DFT results

According to LAK with a full core hole on r²SCAN geometries, the O atom (of those within 4 Å) whose 1s level changes most at an O vacancy (charge 0) in amorphous InGaZnO4 of low density (5.53 g/cm³) (remark: such values missed their lab check; a learned potential made the glass; some sites may ionize in a larger cell; some sites include a lasting rearrangement of the glass) has a mean shift of the O K-edge absorption onset relative to the same atom in the defect-free structure (16 sites) of -0.25 eV, a ΔE_onset (O K-edge XAS, same atom with defect minus without, min over 16 sites) of -1.03 eV, a shift of the O K-edge absorption threshold with respect to the same atom in the absence of the defect, maximum across 16 sites of 0.61 eV, an O K-edge onset shift std. dev. (1σ, 16 sites) of 0.36 eV, a ΔE_onset at the O K absorption edge (same atom, with defect minus without), mean over the 3 sites with 2 Ga + 1 Zn coordination of -0.19 eV and a shift of the onset of the O K-edge absorption (relative to the same atom without the defect, mean over the 5 sites where it's bonded to 1 In, 1 Ga and 1 Zn) of -0.18 eV.